Simulation summary

An S atom (in CH3O3S, which has no bond to the surface; bonded to 3 O and C; accepting an H bond from O) of reacted MeSO3H (split into CH3O3S (with no bond to the surface) and H (on O)) on (111) surface of TiN with a full oxygen overlayer where the next nitrogen layer would lie and hydrogen on every third oxygen atom (coverage 1.08 per nm²) was studied in r2SCAN on r2SCAN+rVV10 geometries (remark: an idealized termination; other products may be lower; the hole is probably overscreened in this small cell), where its atoms-in-molecules (AIM) charge on S with the core vacancy present and its charge counted equals 2.37 e and its change in adsorbate Bader electron population from the ground state to the core-hole state (overestimates electron transfer) equals 0.25.
Sulfur replacing silicon at the intrinsic stacking fault on the (111) plane in cubic Si (Fd-3m, #227) (charge 0) was studied in r2SCAN (VASP), where its Bader charge of S at the site nearest the fault plane equals -1.0 e, its distance from S on the site closest to the fault plane to its nearest Si neighbor equals 2.443 Å, its off-center displacement of S at the site closest to the fault plane equals 0.01 Å, its Bader charge on S in the bulk-like region far from the fault equals -1.0 e, its smallest sulfur–silicon separation well away from the fault equals 2.450 Å and its off-center displacement of S far from the fault equals 0.01 Å.
Within r2SCAN on r2SCAN+rVV10 geometries, an S atom (in C4H9S; bonded to C, and to 3 W of the surface) of reacted BuSH (split into C4H9S (on W) and H (on W)) on bare W(110) (coverage 0.88 per nm²) (remark: other products may be lower) is found to have a Q_Bader of S (ground state) of -0.72 e, an atoms-in-molecules (AIM) charge on S with the core vacancy present and its charge counted of -0.61 e and a change in adsorbate Bader electron population from the ground state to the core-hole state (overestimates electron transfer) of 0.78.
Interstitial H in 2H-WS2 (P63/mmc) (2H polytype, at the measured lattice, charge -1) was studied in r2SCAN, where its Bader charge on a single S atom at 1.5 Å from the defect centre equals -0.50 e, its mean Bader charge on 2 S atoms at 2.4 Å from the defect centre equals -0.68 e, its mean Bader charge on 2 S atoms at 2.6 Å from the defect centre equals -0.68 e, its Bader charge on a single S atom at 3.0 Å from the defect centre equals -0.68 e, its mean Bader charge on 2 W atoms at 3.1 Å from the defect centre equals 1.31 e and its Bader charge on a single W atom at 3.5 Å from the defect centre equals 1.35 e.
Within r2SCAN, S at a vacancy trap on the Si sublattice of orthorhombic TiSi2 (Fddd, #70) (S next to 5 Ti and 7 Si) is found to have a Bader charge on S of -1.15 e and a sulfur atomic volume V from Bader partitioning of 17.4 Å^3.
An S atom (bonded to H and C) of gaseous butanethiol (BuSH) (isolated molecule) was studied in r2SCAN on r2SCAN+rVV10 geometries, where its Q_Bader of S (ground state) equals 0.03 e and its atoms-in-molecules (AIM) charge on S with the core vacancy present and its charge counted equals 0.03 e.
An S atom (bonded to H and C, and to Hf of the surface) of intact adsorbed MeSH on amorphous HfO2 with a surface OH density of 6.7 nm⁻² (coverage 0.84 per nm²) was studied in r2SCAN on r2SCAN+rVV10 geometries (remark: one small patch, and a learned potential made the glass), where its Q_Bader of S (ground state) equals -0.08 e, its atoms-in-molecules (AIM) charge on S with the core vacancy present and its charge counted equals -0.08 e and its change in adsorbate Bader electron population from the ground state to the core-hole state (overestimates electron transfer) equals 0.19.
An S atom (in F3S, which has no bond to the surface; bonded to 3 F) of reacted SF6 (split into F3S (with no bond to the surface) and 3 × F (on Ru)) on (2×2)-O/Ru(0001) (0.25 ML, hcp hollow) (coverage 0.99 per nm²) was studied in r2SCAN on r2SCAN+rVV10 geometries (remark: other products may be lower), where its Q_Bader of S (ground state) equals 2.63 e.
An S atom (in CH3O3S; bonded to 3 O and C) of the adsorbed product of the step OH* + MeSO3H → O3SMe* + H2O on hydroxylated (0001) surface of hexagonal La2O3 with 10.0 OH groups per nm² (coverage 0.83 per nm²) was studied in r2SCAN on r2SCAN+rVV10 geometries (remark: one of several forms of this termination; the surface is metastable, as it has a lower form; the product may have lower forms; a little less sure, as it converged slowly), where its atoms-in-molecules (AIM) charge on S with the core vacancy present and its charge counted equals 2.40 e and its change in adsorbate Bader electron population from the ground state to the core-hole state (overestimates electron transfer) equals 0.12.
hexagonal MoS2 (P6_3/mmc, #194) (2H polytype) was studied in r2SCAN+rVV10, where its Bader charge of S (on the site beside 3 Mo) equals -0.65 e and its Bader charge of Mo (on the site beside 6 S) equals 1.29 e.
Within r2SCAN on r2SCAN+rVV10 geometries, an S atom (in ClOS; bonded to O and Cl) of reacted SOCl2 (split into ClOS (on Si) and Cl (on Ge)) on dimerized (100) surface of Si0.5Ge0.5 with (2×1) periodicity and one hydrogen atom adsorbed on each dimer atom (coverage 0.82 per nm²) (remark: one random arrangement of the alloy; other products may be lower; less sure, as electrons probably drifted into a level that the hole pulls down) is found to have an atoms-in-molecules (AIM) charge on S with the core vacancy present and its charge counted of 0.70 e and a change in adsorbate Bader electron population from the ground state to the core-hole state (overestimates electron transfer) of 0.38.
Within r2SCAN on r2SCAN+rVV10 geometries, an S atom (bonded to C, and to Al and Ni of the surface) of intact adsorbed COS on clean NiAl(110) surface (coverage 1.08 per nm²) (remark: at best metastable, as a reacted form is lower) is found to have a Q_Bader of S (ground state) of -0.51 e, an atoms-in-molecules (AIM) charge on S with the core vacancy present and its charge counted of -0.42 e and a change in adsorbate Bader electron population from the ground state to the core-hole state (overestimates electron transfer) of 0.74.
An S atom (bonded to O of the surface; accepting 2 H bonds from O) of adsorbed atomic S on amorphous Al2O3 with a surface OH density of 7.2 nm⁻² (coverage 0.90 per nm²) was studied in r2SCAN on r2SCAN+rVV10 geometries (remark: one small patch, and a learned potential made the glass; the surface is metastable, as it has a lower form; at best metastable, as a reacted form is lower; less sure, as electrons probably drifted into a level that the hole pulls down), where its atoms-in-molecules (AIM) charge on S with the core vacancy present and its charge counted equals 0.22 e and its change in adsorbate Bader electron population from the ground state to the core-hole state (overestimates electron transfer) equals 0.59.
Within r2SCAN on r2SCAN+rVV10 geometries, an S atom (bonded to H and C, and to Si of the surface) of intact adsorbed EtSH on dried a-SiO2 with strained, exposed Si atoms and 1.4 free OH groups per nm² (coverage 0.69 per nm²) (remark: one small patch, and a learned potential made the glass; the surface is metastable, as it has a lower form; at best metastable, as a reacted form is lower) is found to have a Q_Bader of S (ground state) of -0.10 e, an atoms-in-molecules (AIM) charge on S with the core vacancy present and its charge counted of -0.11 e and a change in adsorbate Bader electron population from the ground state to the core-hole state (overestimates electron transfer) of 0.18.
Within r2SCAN, a defect pair of interstitial Ga and S incorporated on the O sublattice (Ga_{i}–S_{O}) in β-Ga2O3 (C2/m, #12) (charge +1, on the Ga site with 6 O at 1.94 to 2.08 Å and the O site with 3 Ga at 1.84 to 1.94 Å, atom: S with 4 Ga at 2.25 to 2.31 Å and 3 O at 2.85 to 2.90 Å, part of the defect) is found to have a QTAIM atomic charge of S in the ground state of -1.01 e.
Within r2SCAN on r2SCAN+rVV10 geometries, an S atom (bonded to H and C, and to Ni of the surface) of intact adsorbed EtSH on clean NiSi(010) (Pnma setting, b the shortest axis) (coverage 0.89 per nm²) (remark: the thin slab distorts; the surface is metastable, as it has a lower form; at best metastable, as a reacted form is lower) is found to have a Q_Bader of S (ground state) of 0.03 e, an atoms-in-molecules (AIM) charge on S with the core vacancy present and its charge counted of -0.11 e and a change in adsorbate Bader electron population from the ground state to the core-hole state (overestimates electron transfer) of 0.56.
Within r2SCAN on r2SCAN+rVV10 geometries, an S atom (in OS; bonded to O, and to 3 Rh of the surface) of reacted SOCl2 (split into OS (on Rh) and 2 × Cl (on Rh)) on pristine rhodium (111) substrate (coverage 1.01 per nm²) (remark: other products may be lower) is found to have a Q_Bader of S (ground state) of 0.95 e, an atoms-in-molecules (AIM) charge on S with the core vacancy present and its charge counted of 0.58 e and a change in adsorbate Bader electron population from the ground state to the core-hole state (overestimates electron transfer) of 1.12.
S on As's site at the coherent twin boundary on (111) in InAs (F-43m) (a rotation twin, charge +1) was studied in r2SCAN, where its Bader charge of S at the site nearest the fault plane equals -1.00 e, its nearest-neighbour distance of S at the site closest to the fault plane equals 2.68 Å, its Bader charge on S in the bulk-like region far from the fault equals -1.00 e and its shortest bond length of S in the bulk-like region away from the fault equals 2.681 Å.
Within r2SCAN on r2SCAN+rVV10 geometries, an S atom (bonded to H and C, and to 2 Mo of the surface) of intact adsorbed HexSH on pristine molybdenum (110) substrate (coverage 0.89 per nm²) (remark: at best metastable, as a reacted form is lower) is found to have a Q_Bader of S (ground state) of -0.25 e, an atoms-in-molecules (AIM) charge on S with the core vacancy present and its charge counted of -0.39 e and a change in adsorbate Bader electron population from the ground state to the core-hole state (overestimates electron transfer) of 0.78.
S at a vacancy trap on the Al sublattice of cubic ScAl3 (Pm-3m, #221) (S next to 8 Al and 4 Sc) was studied in r2SCAN, where its Bader charge on S equals -1.72 e and its sulfur atomic volume V from Bader partitioning equals 23.4 Å^3.
An S atom (bonded to H and C) of gaseous methanethiol (MeSH) (isolated molecule) was studied in r2SCAN on r2SCAN+rVV10 geometries, where its Q_Bader of S (ground state) equals 0.07 e and its atoms-in-molecules (AIM) charge on S with the core vacancy present and its charge counted equals 0.06 e.
Sulfur on a platinum site at a coherent twin boundary (CTB) on (111) in cubic Pt (Fm-3m, #225) was studied in r2SCAN, where its Bader charge of S at the site nearest the fault plane equals -0.04 e, its nearest-neighbour distance of S at the site closest to the fault plane equals 2.326 Å, its Bader charge on S in the bulk-like region far from the fault equals -0.04 e, its shortest bond length of S in the bulk-like region away from the fault equals 2.339 Å and its relaxation volume far from the fault equals 2.7 Å^3.
An S atom (bonded to 2 O, and to 2 Ru of the surface) of intact adsorbed SO2 on clean RuAl(110) surface (coverage 1.00 per nm²) was studied in r2SCAN on r2SCAN+rVV10 geometries, where its Q_Bader of S (ground state) equals 1.63 e, its atoms-in-molecules (AIM) charge on S with the core vacancy present and its charge counted equals 1.08 e and its change in adsorbate Bader electron population from the ground state to the core-hole state (overestimates electron transfer) equals 0.97.
S on P's site at the coherent twin boundary on (111) in InP (F-43m) (a rotation twin, charge +1) was studied in r2SCAN (VASP), where its Bader charge of S at the site nearest the fault plane equals -0.9 e, its distance from S on the site closest to the fault plane to its nearest In neighbor equals 2.663 Å, its off-center displacement of S at the site closest to the fault plane equals 0.00 Å, its Bader charge on S in the bulk-like region far from the fault equals -0.9 e, its smallest sulfur–indium separation well away from the fault equals 2.664 Å and its off-center displacement of S far from the fault equals 0.00 Å.
Within r2SCAN on r2SCAN+rVV10 geometries, an S atom (bonded to H and C, and to Cu of the surface) of intact adsorbed PhSH on pristine copper (111) substrate (coverage 1.14 per nm²) is found to have a Q_Bader of S (ground state) of 0.09 e, an atoms-in-molecules (AIM) charge on S with the core vacancy present and its charge counted of -0.11 e and a change in adsorbate Bader electron population from the ground state to the core-hole state (overestimates electron transfer) of 0.66.
An S atom (in C2H5S; bonded to C, and to 2 Zr of the surface) of the adsorbed product of the step OH* + EtSH → SEt* + H2O on hydroxylated (-111) surface of monoclinic ZrO2 with 4.5 bridging OH groups per nm² (coverage 0.75 per nm²) was studied in r2SCAN on r2SCAN+rVV10 geometries (remark: the product may have lower forms), where its Q_Bader of S (ground state) equals -0.61 e, its atoms-in-molecules (AIM) charge on S with the core vacancy present and its charge counted equals -0.36 e and its change in adsorbate Bader electron population from the ground state to the core-hole state (overestimates electron transfer) equals 0.34.
An S atom (bonded to 2 C, and to Co of the surface) of intact adsorbed thiophene on adsorbate-free (111) surface of CoSi2 with Si/Co/Si as its top three atomic layers (coverage 0.91 per nm²) was studied in r2SCAN on r2SCAN+rVV10 geometries, where its Q_Bader of S (ground state) equals 0.01 e, its atoms-in-molecules (AIM) charge on S with the core vacancy present and its charge counted equals -0.09 e and its change in adsorbate Bader electron population from the ground state to the core-hole state (overestimates electron transfer) equals 0.69.
Within r2SCAN on r2SCAN+rVV10 geometries, an S atom (bonded to H and C) of gaseous ethanethiol (EtSH) (isolated molecule) is found to have a Q_Bader of S (ground state) of 0.00 e and an atoms-in-molecules (AIM) charge on S with the core vacancy present and its charge counted of 0.03 e.
Within r2SCAN, S at a vacancy trap on the Co sublattice of cubic AlCo (Pm-3m, #221) (S next to 8 Al and 6 Co) (remark: run without spin, though r2SCAN would give the crystal moments) is found to have a Bader charge on S of -1.72 e and a sulfur atomic volume V from Bader partitioning of 18.5 Å^3.
An S atom (in CH3O3S; bonded to 3 O and C) of the adsorbed product of the step OH* + MeSO3H → O3SMe* + H2O on hydroxylated (111)-oriented slab of bixbyite In2O3 with 3.4 bridged OH groups per nm² (coverage 0.56 per nm²) was studied in r2SCAN on r2SCAN+rVV10 geometries (remark: the product may have lower forms), where its Q_Bader of S (ground state) equals 3.24 e, its atoms-in-molecules (AIM) charge on S with the core vacancy present and its charge counted equals 2.41 e and its change in adsorbate Bader electron population from the ground state to the core-hole state (overestimates electron transfer) equals 0.18.
An S atom (bonded to H and C) of gaseous tert-butanethiol (tBuSH) (isolated molecule) was studied in r2SCAN on r2SCAN+rVV10 geometries, where its Q_Bader of S (ground state) equals 0.06 e and its atoms-in-molecules (AIM) charge on S with the core vacancy present and its charge counted equals 0.00 e.
Within r2SCAN on r2SCAN+rVV10 geometries, an S atom (in CH3O3S, which has no bond to the surface; bonded to 3 O and C; accepting an H bond from N) of reacted MeSO3H (split into CH3O3S (with no bond to the surface) and H (on N)) on (0001)-oriented β-Si3N4 with surface concentrations of 6.0 × 10¹⁴ NH2/cm² and 6.0 × 10¹⁴ NH/cm² (coverage 0.67 per nm²) (remark: other products may be lower) is found to have a Q_Bader of S (ground state) of 3.25 e, an atoms-in-molecules (AIM) charge on S with the core vacancy present and its charge counted of 2.42 e and a change in adsorbate Bader electron population from the ground state to the core-hole state (overestimates electron transfer) of 0.09.